CoSi in P2_13, cubic, silicon atoms randomly occupying cobalt lattice sites, 6.2 defects per 100 lattice sites, i.e. 12% of the Co sublattice
functional: LDA on PBEsol geometries
remark: not fully relaxed
density of states at the Fermi level: 0.45 states/(eV atom)

O-precovered Ru(0001) (0.25 ML, hcp sites, 2×2), C atom (in C2H5; bonded to 3 H and C) of the adsorbed product of the step ZnEt2 → ZnEt* + Et*, surface coverage 0.99 nm⁻²
functional: r2SCAN ΔSCF on r2SCAN+rVV10 geometries
remark: not checked against measurements; the product may have lower forms
core-level C 1s binding-energy shift (relative to C bonded to 3 H and C in gaseous ZnEt2, after adding the adsorbate-free surface's work function): -0.81 eV
initial-state part of the C 1s shift (relative to C bonded to 3 H and C in gaseous ZnEt2, after adding the adsorbate-free surface's work function): 1.89 eV
final-state (screening) part of the C 1s shift (relative to C bonded to 3 H and C in gaseous ZnEt2, after adding the adsorbate-free surface's work function): -2.70 eV

bare Cu(111), full inhibitor layer of 3-hexyne (bound by hexyne → C6H9* + ½ H2), 1.48 nm² cell, 2.7 molecules per nm²
functional: RPBE//r2SCAN+rVV10
remark: r2SCAN+rVV10 missed its lab check on layers' densities and losses
mean reaction energy per molecule: 1.28 eV
reaction energy of putting back the most weakly held molecule: 1.92 eV

3C-SiC in F-43m, interstitial Si, 3C polytype, charge +1, spin 1/2, about Cs symmetry, nucleus: Si with 3 C at 1.77 to 1.98 Å and 4 Si at 2.14 to 2.39 Å, part of the defect, 2.14 Å from the atom with the most spin
functional: DD-PBE0 on HSE06 geometries
remark: this charge is never the stable one; the state is in doubt; the isotropic part lacks core polarization
isotropic ²⁹Si hyperfine coupling a: -19.5 MHz
axial ²⁹Si hyperfine coupling b (A∥ = a + 2b): -3.88 MHz

hydrogen-free a-SiOC containing 9 at.% carbon (Si42C10O64 cell), reaction Si-C + H2 → Si-H + H-C of one molecule with one Si-C bond, Si–C 1.89 Å, one bond taken as typical, target Si linked to 3 O and 1 C, outgoing C linked to 4 Si at 107°/114°/117° to the bond
functional: r2SCAN on r2SCAN+rVV10 geometries
remark: the same calculation in r2SCAN+rVV10 missed its lab check on reaction energies; the glass is a bond-switching model
reaction energy (from the free gas and the empty glass, negative if favourable): 1.65 eV

(10-10) surface of fluorinated wurtzite-type ZnO, 11.9 F atoms/nm², ligand transfer F* + HBr → Br* + HF, which hands Br to a top Zn atom (originally bonded to 4 F and 1 O), 1.34 nm² slab cell
functional: r2SCAN+rVV10
remark: the saddle covers only a later part of the step; the surface is metastable, as it has a lower form
Bader charge of the reacting Zn atom at the transition state: 1.43 e
Bader charge of the reacting F atom at the transition state: -0.76 e
Bader charge of the reacting H atom at the transition state: 0.70 e
Bader charge of the reacting Br atom at the transition state: -0.59 e

interstitial nitrogen within the layer of free-standing single-layer 2H-MoTe2
functional: HSE06
remark: the same atoms are lower as another defect; not checked against measurements
binding energy of the free neutral atom to the sheet (positive if bound): 2.48 eV

beta-Si3N4 in P6_3/m, hexagonal, Pt substitutional on Si (Pt_Si), charge -1, spin 1/2, about C1 symmetry, nucleus: Pt with 4 N at 1.97 to 2.12 Å, part of the defect and with the most spin
functional: PBEsol on HSE06 geometries
net spin on the atom (in its Voronoi cell): 0.482 electrons

polar orthorhombic (Pca21) HfO2 with Y on 6.25% of the cation sites, Ti on 3.12% of the cation sites and compensating vacancies on 1.56% of the O sites, stress-free, one quasi-random Hf29Y2TiO63 cell, uniform polarization reversal through the tetragonal structure
functional: HSE06 on r2SCAN+rVV10 geometries
remark: not checked against measurements; the tetragonal structure is distorted
switching barrier: 46.8 meV per formula unit

HF on amorphous HfO2 with fluorine at 6.7 per nm², coverage 0.84 per nm², reacted: split into F (on Hf) and H (on O), 1 F-H bond opened
functional: ωB97M-V//r2SCAN+rVV10
remark: not checked against measurements; one small patch, and a learned potential made the glass; the surface is metastable, as it has a lower form; other products may be lower
reactive adsorption energy from the gas (negative if exothermic): -1.47 eV

free-standing (001) slab of polar orthorhombic (Pca21) HfO2 with 6 cation layers, polarization along c, 1×2 surface cell, positive and negative polar surfaces bearing 2 OH⁻ and 2 H⁺ respectively, Ba-doped (1 on Hf sites, with 1 O vacancy, per 52 Å² cell), dopants in the surface cation layer on the negative side
functional: LDA on r2SCAN+rVV10 geometries
remark: the same calculation in r2SCAN+rVV10 missed its lab check; the doped film is only metastable with the dopants in the middle; includes a lasting rearrangement of the host with the dopants in the middle
segregation energy from the film's middle (negative if favorable): -2.673 eV per Ba

gaseous nPrNH2, name: propylamine
functional: binary-encounter-Bethe (BEB) theory on Hartree-Fock orbitals with an ωB97M-V threshold
remark: not checked against measurements
total electron-impact ionization cross section at 70 eV: 10.7 Å²
total electron-impact ionization cross section at 100 eV: 10.5 Å²
total electron-impact ionization cross section at 200 eV: 8.37 Å²
total electron-impact ionization cross section at 500 eV: 4.92 Å²
total electron-impact ionization cross section at 1000 eV: 2.98 Å²